Calculated properties

ordered Hf0.5Zr0.5Ru (space group Fm-3m) | PET-OMat-S (machine-learned potential) | average volume per atom: 17.3 Å^3/atom
Li3AlGa2O6 (space group C2/m) | GGA-PBEsol | average volume per atom: 8.6 Å^3/atom
ordered Mg0.75Zn0.25Te0.25Se0.75 (space group Imma) | r²SCAN | average volume per atom: 21.7 Å^3/atom
AgAlF6KRb (space group F-43m) | PET-MAD-S 1.6 (machine-learned potential) | average volume per atom: 14.9 Å^3/atom